{"formula": "hexagonal lanthana", "case": "vacancy-Si pair (V_O–Si_La), charge +1, at a 4-fold site of O, C1 but nearly Cs symmetry", "xc": "HSE06 at r²SCAN's lattice", "interatomic distance d_Si–O from the defect Si, averaged over 3 adjacent O atoms [Å]": 1.714}
{"formula": "amorphous In-Ga-O with In:Ga = 1:5", "case": "O atom (bonded to 1 In and 2 Ga; 3.89 Å from the defect) at an O vacancy holding one H (charge -1; as H on metal; the missing O was bonded to 1 In and 2 Ga; nearest metals In at 1.8 Å, Ga at 2.0 Å, Ga at 2.2 Å, Ga at 3.3 Å and Ga at 3.5 Å)", "xc": "DFT (r2SCAN)", "remark": "not checked against measurements; a learned potential made the glass; metals trap two of the electrons, and in HSE06 such forms are almost never as stable as charge +1; without the cell's charged background, about 0.2 eV higher per unit of positive charge; with the core hole its sign may differ", "O 1s XPS binding energy shift (initial-state approximation) referenced to the mean of all O sites in the defect-free film [eV]": 0.13, "ΔEB(O 1s, initial state) with respect to the same site in the defect-free cell [eV]": -0.08}
{"formula": "wurtzite GaN", "sg": "P63mc", "case": "Ca on Ga's site next to P on N's site, charge 0, spin 1/2, about C3v symmetry, nucleus: Ga with 4 N at 1.91 to 2.01 Å, 5.11 Å from the atom with the most spin, mean of 3 alike", "xc": "hybrid DFT (HSE06)", "remark": "the isotropic part lacks core polarization", "gallium-69 contact hyperfine constant [MHz]": -4.28, "anisotropic part (A∥ − a_iso)/2 of the ⁶⁹Ga hyperfine interaction [MHz]": 0.74}
{"formula": "hydroxylated m-HfO2(-111) termination (per nm²: 2.3 terminal OH, 2.3 μ-OH, 2.3 H2O)", "case": "O atom (in C5HF6O2; bonded to C, and to Hf of the surface) of reacted hexafluoroacetylacetone (enol) (split into C5HF6O2 (on Hf) and H (on O)), coverage 0.76 per nm²", "xc": "HSE06 ΔSCF on r²SCAN+rVV10 geometries", "remark": "its lab check passed, but had no case like this; other products may be lower", "O 1s BE (vs. E_vac of the adsorbate-free surface, one-point calibration to experiment) [eV]": 536.92, "O 1s binding energy shift relative to the substrate peak [eV]": 2.19}
{"formula": "tetragonal SrTiO3(001) with SrO termination, initially bare, after uptake of 5.0 HF/nm²", "case": "1.21 nm² cell", "xc": "r²SCAN+rVV10", "remark": "a rebuilt layer, which a real surface needn't reach; from a provisional projection", "arithmetic mean of the F-Sr ICOHP over added F atoms bonded to 2 Sr [eV]": -1.02, "average F–Sr ICOBI of added F atoms coordinated to 2 Sr": 0.12}
{"formula": "the product complex of the gas-phase ligand exchange HfF4 + Ga(CH3)3 → Hf(CH3)F3 + Ga(CH3)2F", "case": "singlet", "xc": "ωB97M-V//ωB97X-D3(BJ)", "remark": "not checked against measurements", "ΔH_298 with respect to the isolated reactants [kJ mol⁻¹]": -65.8}
{"formula": "a-In–Ga–Zn–O with cation ratio In:Ga:Zn = 2:1:1", "case": "O atom (bonded to 3 In at 2.12 to 2.20 Å), defect-free, quenched sample 8", "xc": "HSE06 on r²SCAN geometries", "remark": "such values missed their lab check; a learned potential made the glass", "¹⁷O NMR quadrupolar coupling parameter C_Q [MHz]": 5.07}
{"formula": "SiO2(101) (α-cristobalite, 4.9 single silanols/nm²)", "case": "band of the bend of OH bonded to Si (mixed with the Si-O stretch of OH bonded to Si; bend of OH bonded to Hf and Si; the higher in wavenumber of 2 such; one mode per cell) at the reacting site after the step Hf-O-H* + AlMe3 → Hf-O-AlMe2* + CH4 (earlier: HfCl4 binds at O-H and loses Cl as HCl, then H2O replaces the grafted group's Cl with OH, releasing HCl (three times)), 1.6 nm² cell", "xc": "rev-vdW-DF2", "remark": "such values missed their lab check in r2SCAN+rVV10; the product may have lower forms", "ν̃_harm [1/cm]": 999}
{"formula": "Ge interface diffusion at the Ru(0001) ∥ TiN(111) CSL interface (Ti termination)", "case": "matched at 16:13 surface cells, rotated by 13.9°, TiN strained by 0.3% and 0.3%", "xc": "DFT-PBEsol", "remark": "the same calculation in r2SCAN missed its lab check; an idealized interface", "energy of the segregated solute minus that at its most stable site in bulk Ru [eV]": -0.72}
{"formula": "α-aluminum oxide", "case": "Si-La pair (Si_Al–La_Al), charge +1", "xc": "DFT (r2SCAN)", "average Bader charge of 3 O atoms 1.5 Å from the defect center [e]": -1.62, "average Bader charge of 3 O atoms 2.8 Å from the defect center [e]": -1.57, "average Bader charge of 3 O atoms 2.9 Å from the defect center [e]": -1.66, "average Bader charge of 3 Al atoms 3.0 Å from the defect center [e]": 2.51, "average Bader charge of 2 O atoms 3.5 Å from the defect center [e]": -1.67, "average Bader charge of 3 O atoms 4.2 Å from the defect center [e]": -1.66}
{"formula": "diamond cubic silicon", "case": "Pt-As pair (Pt_Si–As_Si), net spin 1 μB at charge 0 and 2 μB at charge -1", "xc": "DFT (r2SCAN)", "remark": "the spin is unsure; one charge would lose its carrier to a band; such barriers missed their lab check, and real ones can be far lower", "classical electron-capture energy barrier from the crossing of the configuration-coordinate curves, initial charge 0 [eV]": 0.03, "Marcus electron-capture barrier, q = 0 [eV]": 0.03, "Marcus barrier for hole capture in charge state -1 [eV]": 1.32}
{"formula": "wurtzite Al0.86B0.14N(0001) capacitor with W-terminated WN(0001) electrodes under short-circuit boundary conditions", "case": "8 cation planes thick, ordered alloy with zigzag chains of the rarer cation, NiAs-type WN strained to fit the film, single domain", "xc": "r²SCAN+rVV10", "remark": "the same calculation in HSE06 missed its lab check; the electrode is strained by up to 5.5%; an interface reacted", "conduction-band offset from the electrode Fermi level (P away from the interface) [eV]": 2.23, "Φn (P pointing toward the interface) [eV]": 2.51, "Φp (P pointing away from the interface) [eV]": 2.89, "p-type Schottky barrier with polarisation pointing towards the interface [eV]": 2.60}
{"formula": "amorphous In-Ga-O with In:Ga = 3:1", "case": "Ga atom (with a share of the trapped electrons; neighbours O at 1.88, 1.88 and 1.93 Å; nearest metal Ga at 2.56 Å; 1.51 Å from the defect) at an O vacancy (charge 0; the missing O was bonded to 2 In and 2 Ga; nearest metals Ga at 1.5 Å, Ga at 1.7 Å, In at 2.5 Å, In at 2.7 Å and In at 3.6 Å)", "xc": "DFT (r2SCAN)", "remark": "not checked against measurements; a learned potential made the glass; with the core hole its sign may differ", "Ga 1s XPS binding energy shift (initial-state approximation) referenced to the mean of all Ga sites in the defect-free film [eV]": 0.29, "ΔEB(Ga 1s, initial state) with respect to the same site in the defect-free cell [eV]": 0.09}
{"formula": "amorphous In-Zn oxide (In:Zn = 1:5)", "case": "O atom (bonded to 2 In and 2 Zn; 3.06 Å from the defect) at interstitial H (charge +1; as a hydroxyl; nearest metals Zn at 2.3 Å, Zn at 2.4 Å, In at 2.5 Å, In at 2.7 Å and Zn at 2.9 Å)", "xc": "HSE06 on r²SCAN geometries", "remark": "such values missed their lab check; a learned potential made the glass", "¹⁷O NMR quadrupolar coupling parameter C_Q [MHz]": 4.16}
{"formula": "interstitial O in amorphous In-Ga-Zn-O with an In:Ga:Zn atomic ratio of 5:1:6", "xc": "DD-PBE0", "remark": "a learned potential made the glass; not checked against measurements; it may sooner change its charge at most sites; a lower hop is often missed", "standard deviation over sites of the lowest single-hop barrier (charge 0, the O-O bond passes to another pair of O) [eV]": 0.34}
{"formula": "H3O⁺-mediated Si–O bond hydrolysis in SiH2(GeH3)–OH (SiGe cluster model) in aqueous solution", "case": "3 further explicit waters, etchant at 1 mol/L, associative path", "xc": "ωB97M-V/C-PCM//B3LYP-D4", "remark": "this method missed its lab check; probably too high, as the hydronium must stay beside the bond", "effective activation Gibbs energy at 25 °C (maximum rise above the lowest preceding minimum, reactants included) [kJ mol⁻¹]": 46.8, "log10 of the reaction rate per bond in 1/s from the Eyring equation at 25 °C with 1 M etchant": 4.6}
{"formula": "cubic gallium(III) arsenide", "case": "Si-Be pair (Si_Ga–Be_Ga), charge 0", "xc": "DFT (r2SCAN)", "remark": "such values missed their lab check, which had only other elements; one k-point can split like atoms by about 0.3 eV", "initial-state contribution to the Ga 2p XPS binding-energy shift from the pristine crystal, averaged over 4 atoms 3.4 Å from the defect centre [eV]": 0.04, "initial-state contribution to the Ga 2p XPS binding-energy shift from the pristine crystal, averaged over 2 atoms 5.2 Å from the defect centre [eV]": -0.10, "initial-state shift in Ga 2p core-electron binding energy (ΔCEBE) from its perfect-crystal value, for a single atom 5.3 Å from the defect center [eV]": 0.14, "initial-state shift in Ga 2p core-electron binding energy (ΔCEBE) from its perfect-crystal value, for a single atom 5.9 Å from the defect center [eV]": -0.07, "initial-state shift in Ga 2p core-electron binding energy (ΔCEBE) from its perfect-crystal value, for a single atom 6.0 Å from the defect center [eV]": 0.16}
{"formula": "wurtzite ZnO", "sg": "P63mc", "case": "Pd on Zn's site, charge 0, spin 1, about Cs symmetry, nucleus: O with 4 Zn at 1.97 to 1.99 Å, 5.11 Å from the atom with the most spin, mean of 3 alike", "xc": "hybrid DFT (HSE06)", "¹⁷O HFC principal value Aii (lowest in magnitude) [MHz]": -0.75, "intermediate-magnitude principal value of the ¹⁷O hyperfine tensor [MHz]": -0.76, "¹⁷O A-tensor eigenvalue of largest magnitude [MHz]": -1.82, "core-polarization contribution to the ¹⁷O isotropic hyperfine coupling constant [MHz]": 0.22}
{"formula": "product complex of the gas-phase ligand exchange Rh(EtCp)(cod) + AlH3 → RhH(cod) + AlH2(EtCp)", "case": "singlet; cod: 1,5-cyclooctadiene", "xc": "ωB97M-V//ωB97X-D3(BJ)", "remark": "not checked against measurements", "ΔH_298 with respect to the isolated reactants [kJ mol⁻¹]": -86.8}
{"formula": "HfSiO4", "sg": "I41/amd", "case": "Co on Hf's site, net spin 4 μB at charge -1 and 3 μB at charge -2", "xc": "HISS", "remark": "a real capture probably passes through an excited state; from an extrapolated curve; such barriers missed their lab check, and real ones can be far lower", "classical barrier to hole trapping by the defect in charge state -2, from configuration-coordinate curves [eV]": 0.69}
{"formula": "Mg occupying an Al site at the coincidence-site-lattice Σ5 (310)[001] symmetric tilt boundary in θ-CuAl2", "case": "substituting on the most compressed Al site, one solute atom per 0.91 nm²", "xc": "DFT (r2SCAN)", "remark": "not checked against measurements", "impurity segregation energy with respect to a substitutional lattice site in bulk CuAl2 (negative if bound) [eV]": 0.37}
{"formula": "reaction HCOOH* → HCO* + OH* on Rh(211) precovered with 1.7 (MeCp) per nm²", "case": "1.78 nm² cell", "xc": "harmonic transition-state theory on RPBE//rev-vdW-DF2", "remark": "the layer has a lower arrangement that the search missed; any barrier to entering the layer is left out", "log₁₀ of the reaction probability per gas-surface collision at 300 °C, without blocking by the layer": -5.1}
{"formula": "rutile SnO2", "sg": "P42/mnm", "case": "Hg on Sn's site, charge -1, spin 1/2, about C2h symmetry, nucleus: O with 2 Sn at 2.03 Å and 1 Hg at 2.18 Å, 2.18 Å from the atom with the most spin, mean of 2 alike", "xc": "hybrid DFT (HSE06)", "¹⁷O HFC principal value Aii (lowest in magnitude) [MHz]": -25.2, "intermediate-magnitude principal value of the ¹⁷O hyperfine tensor [MHz]": -25.9, "¹⁷O A-tensor eigenvalue of largest magnitude [MHz]": -112, "core-polarization contribution to the ¹⁷O isotropic hyperfine coupling constant [MHz]": 24.4}
{"formula": "water attack facilitated by NH3(aq) on the SiN_x model cluster Si(NH2)2(OH)-NH2 with rupture of the Si–N bond", "case": "3 further explicit waters, etchant at 1 mol/L, direct path with no adduct", "xc": "r²SCAN-D4/SMD//B3LYP-D4", "remark": "this method missed its lab check", "relative Gibbs energy of the pre-reactive complex (25 °C, separated reactants as zero) [kJ mol⁻¹]": 8.0, "free energy of activation (ΔG‡) measured from the separate reactants for Si-N bond rupture accompanied by Si-O bond formation and hydrogen transfer at 25 °C [kJ mol⁻¹]": 48.5, "relative Gibbs energy of the post-reaction complex (25 °C, separated reactants as zero) [kJ mol⁻¹]": -48.6}